Calculated properties

crystal, symmetry, case, theory, remark, result
Ag5Au5Pt2, Pmmm, +1% uniaxial strain along [010], MACE-MPA-0 (machine-learned potential), -, "strain energy per atom 0.321 meV atom⁻¹; σ (uniaxial, tension positive) 0.595 GPa"
CsH2O8P2Sc, P2_1/c, +3% uniaxial strain along [100], MACE-MPA-0 (machine-learned potential), -, "strain energy per atom 3.087 meV atom⁻¹; σ (uniaxial, tension positive) 2.488 GPa"
Br2ClTi, Amm2, +0.5% biaxial strain in the (100) plane, r2SCAN+D3(BJ), -, strain energy per atom -0.073 meV atom⁻¹; average in-plane stress (σxx + σyy)/2 (tensile > 0) 0.138 GPa
Cl2F12KRb, R-3, "+2% biaxial strain in the (11-20) plane, other dimensions held", PET-OMat-S (machine-learned potential), -, strain energy per atom 1.229 meV atom⁻¹; average in-plane stress (σxx + σyy)/2 (tensile > 0) 0.590 GPa
AgLi2IrH6, P-3m1, +1% biaxial strain in the (0001) plane, DFT-PBEsol, -, strain energy per atom 0.387 meV atom⁻¹; average in-plane stress (σxx + σyy)/2 (tensile > 0) 0.734 GPa
Al4Ga3InN8, P3m1, +1.5% uniaxial strain along [0001], PET-MAD-S 1.6 (machine-learned potential), -, "strain energy per atom 2.725 meV atom⁻¹; σ (uniaxial, tension positive) 5.108 GPa"
Cd2Hg4S3Se3, Cm, -2.4% biaxial strain in the (100) plane, N12, -, strain energy per atom 4.935 meV atom⁻¹; average in-plane stress (σxx + σyy)/2 (tensile > 0) -1.151 GPa
Al2As3In2P, Cmm2, -1.5% biaxial strain in the (001) plane, DFT-PBEsol, -, strain energy per atom 3.458 meV atom⁻¹; average in-plane stress (σxx + σyy)/2 (tensile > 0) -1.471 GPa
ScPdCu3Ni, R3m, +1.5% biaxial strain in the (0001) plane, PET-OMat-S (machine-learned potential), -, strain energy per atom 4.114 meV atom⁻¹; average in-plane stress (σxx + σyy)/2 (tensile > 0) 3.179 GPa
Ga7As6Sb, R3m, "+3% biaxial strain in the (0001) plane, other dimensions held", PET-OMat-S (machine-learned potential), -, strain energy per atom 18.17 meV atom⁻¹; average in-plane stress (σxx + σyy)/2 (tensile > 0) 3.647 GPa
Ca2Co2CuO5, Amm2, "+2% biaxial strain in the (001) plane, other dimensions held", PET-OMat-S (machine-learned potential), -, strain energy per atom 5.385 meV atom⁻¹; average in-plane stress (σxx + σyy)/2 (tensile > 0) 3.287 GPa
As7B3Ga4, R3m, +2% biaxial strain in the (0001) plane, PET-OMAD-S+D3(BJ) (machine-learned potential), -, strain energy per atom 7.752 meV atom⁻¹; average in-plane stress (σxx + σyy)/2 (tensile > 0) 3.361 GPa
Al6Cu2MoNb3, P3m1, +3% shear strain between [11-20] and [0001], SevenNet-0 (machine-learned potential), -, strain energy per atom 1.694 meV atom⁻¹; shearing stress (τ) 1.211 GPa
In3S4, Cmmm, -1% uniaxial strain along [010], BEEF-vdW, doubtful, strain energy per atom 0.584 meV atom⁻¹
Mg2Ga2S5, P-3m1, +1% biaxial strain in the (0001) plane, rev-vdW-DF2, -, strain energy per atom 1.611 meV atom⁻¹; average in-plane stress (σxx + σyy)/2 (tensile > 0) 1.349 GPa
α-CaF2, -, +1% uniaxial strain along [111], MACE-MPA-0 (machine-learned potential), -, "strain energy per atom 0.276 meV atom⁻¹; σ (uniaxial, tension positive) 0.632 GPa"
Pb7S3SeTe3, R3m, "-4.5% biaxial strain in the (10-10) plane, other dimensions held", SevenNet-0 (machine-learned potential), -, strain energy per atom 42.70 meV atom⁻¹; average in-plane stress (σxx + σyy)/2 (tensile > 0) -5.497 GPa
KPF6, R-3, +3.6% shear strain between [0001] and [11-20], PET-OMat-S+D3(BJ) (machine-learned potential), -, strain energy per atom 0.416 meV atom⁻¹; shearing stress (τ) 0.292 GPa
C2I4O2Pt2, C2/c, +1.6% biaxial strain in the (010) plane, r2SCAN+D3(BJ), -, strain energy per atom 0.540 meV atom⁻¹; average in-plane stress (σxx + σyy)/2 (tensile > 0) 0.183 GPa
C10H4Cl5NO2S, P-1, -3% uniaxial strain along [001], r2SCAN+D3(BJ), -, "strain energy per atom 0.413 meV atom⁻¹; σ (uniaxial, tension positive) -0.296 GPa"
UNiP2, P4/nmm, +1% biaxial strain in the (001) plane, PET-OMat-S (machine-learned potential), -, strain energy per atom 2.157 meV atom⁻¹; average in-plane stress (σxx + σyy)/2 (tensile > 0) 2.087 GPa
Al3GaIn3P7, R3m, -2% biaxial strain in the (0001) plane, MACE-MPA-0 (machine-learned potential), -, strain energy per atom 9.905 meV atom⁻¹; average in-plane stress (σxx + σyy)/2 (tensile > 0) -3.500 GPa
Ge4S7Sb2, R-3m, -3% uniaxial strain along [1-100], rev-vdW-DF2, -, "strain energy per atom 5.638 meV atom⁻¹; σ (uniaxial, tension positive) -2.711 GPa"
Ge2N2O, Imm2, "+2% biaxial strain in the (100) plane, other dimensions held", MACE-MPA-0 (machine-learned potential), -, strain energy per atom 5.713 meV atom⁻¹; average in-plane stress (σxx + σyy)/2 (tensile > 0) 3.063 GPa